First-principles data

ωB97M-V//r2SCAN+rVV10 run on amorphous HfO2 with 6.7 OH per nm², reaction [C6H6N]* + Hf(MeCp)2Me(OMe) → Me* + [C6H6N]Hf(MeCp)2(OMe) (Hf(MeCp)2Me(OMe) = methoxo(methyl)bis(methylcyclopentadienyl)hafnium) at a full inhibitor layer of aniline (bound by aniline + OH* → C6H6N* + H2O; 4.2 per nm²), 1.19 nm² cell (remark: not checked against measurements; a higher saddle may lie on the way; from a constrained structure, not a true saddle; one patch of a glass that a learned potential made) finished: apparent barrier (transition state vs. separated reactants) = 1.55 eV, activation energy from the adsorbed state = 2.49 eV